crystal & symmetry & functional & result \\
\hline
MgMnSnS$_4$ & Imma, orthorhombic & r2SCAN meta-GGA & volume 21.5 Å³/atom \\
CaAu$_2$ & Imma, orthorhombic & r2SCAN meta-GGA & interband ε2 (0.5 eV) 56; interband ε2 (0.75 eV) 20; interband ε2 (1 eV) 8.1; interband ε2 (1.25 eV) 7.5; interband ε2 (1.5 eV) 9.0; interband ε2 (2 eV) 12 \\
Na$_2$LaAtO$_6$ & R$\bar{3}$, rhombohedral & r2SCAN meta-GGA & electrons per atom (filled shells, O 2p) 4.9; band centre from the valence band top (filled shells, O 2p) -1.49 eV \\
Ba2ZnAl2 & Immm & r2SCAN meta-GGA & permittivity at 633 nm (ε1) 1.5; permittivity at 633 nm (ε2) 13 \\
ordered Mg$_{0.8}$Hg$_{0.2}$S & R3m, rhombohedral & r2SCAN meta-GGA & gap slope with pressure 41.9 meV/GPa; theoretical gap slope with log volume -2.49 eV; theoretical least direct gap slope with log volume -2.49 eV; hydrostatic bulk modulus 59.4 GPa \\
ordered Hf$_{4.5}$Ti$_{0.5}$In & P4/mmm, tetragonal & r2SCAN meta-GGA & electrons per atom (filled shells, Hf 5d) 3.1; band centre from the Fermi level (filled shells, Hf 5d) -1.56 eV; electrons per atom (filled shells, Ti 3d) 2.7; band centre from the Fermi level (filled shells, Ti 3d) -1.21 eV; electrons per atom (filled shells, In 5s) 1.1; band centre from the Fermi level (filled shells, In 5s) -6.53 eV \\
Sr$_2$Cu$_5$Ge$_3$ & Ibam, orthorhombic & r2SCAN meta-GGA & volume 18.1 Å³/atom \\
HfZn$_4$ & Imma, orthorhombic & r2SCAN meta-GGA & unscreened plasma energy of free electrons 4.30 eV; least unscreened plasma energy over polarisations 4.17 eV; lowest plasmon 14.14 eV; plasmonic quality −ε1/ε2 at 633 nm 0.17; sunlight absorbed by an opaque piece 41 %; daylight through a 10 nm film 22 % \\